Calculated properties

compound, space group, functional, calculated band gap [eV]
InN5TiZr2, "Cmc2_1, No. 36", r²SCAN, 0.9
B9BeH3O16, "P1, No. 1", HSE06, 9.4
NbS4V, "Pmma, No. 51", HSE06, 0.0
AlBe4NO4, "Imm2, No. 44", HSE06, 5.3
diiron trisulfide (Fe2S3), "Cmc2_1, No. 36", r²SCAN+rVV10, 0.6
Rb3K4Mg8Ga8(NO)F48·H2O, "P1, No. 1", HSE06, 3.3
Ba3Na2O8Pd4, "Pm, No. 6", r²SCAN, 1.6
Cs2O3Rh, "Immm, No. 71", r²SCAN, 0.0